Simulation summary

Br2 Cl4 K2 Th1 (I4/mmm, no. 139) by r²SCAN+rVV10 => formation energy -2.26 eV per atom
Br6 K1 Np1 Rb1 (P-31c, no. 163) by r²SCAN+U => formation energy -1.83 eV per atom
Cs2Ca2BiSb (P4mm) by r²SCAN+rVV10 => formation energy -0.98 eV per atom
Mg4 Rh1 Sc5 (P4/mmm, no. 123) by r²SCAN => formation energy -0.23 eV per atom
I8 Np1 Sn2 Tl1 (P2/m, no. 10) by r²SCAN+U => formation energy -0.84 eV per atom
LaY2PuO8 (Cmmm) by r²SCAN => formation energy -3.26 eV per atom
Np2ONS (P3m1) by r²SCAN => formation energy -2.52 eV per atom
Rh2 S1 Te3 Y6 (C2/m, no. 12) by r²SCAN+rVV10 => formation energy -1.44 eV per atom
Ir8 Sc1 Y3 (R3m, no. 160) by r²SCAN => formation energy -0.85 eV per atom
C26H8F2N4S4 (P-1, no. 2) by r²SCAN+rVV10 => formation energy 0.12 eV per atom
Cs1 H2 (C2/m, no. 12) by r²SCAN => formation energy -0.16 eV per atom
C32H20N4 (P-1, no. 2) by r²SCAN+rVV10 => formation energy 0.08 eV per atom
Cu1 Mg2 Pd9 (P4/mmm, no. 123) by r²SCAN => formation energy -0.33 eV per atom
Hf7B4C4 (Immm) by r²SCAN => formation energy -0.99 eV per atom
Br3 Cl1 Pd1 Rb2 (Amm2, no. 38) by r²SCAN+rVV10 => formation energy -1.42 eV per atom
HfNb2 (I4/mmm) by r²SCAN => formation energy 0.04 eV per atom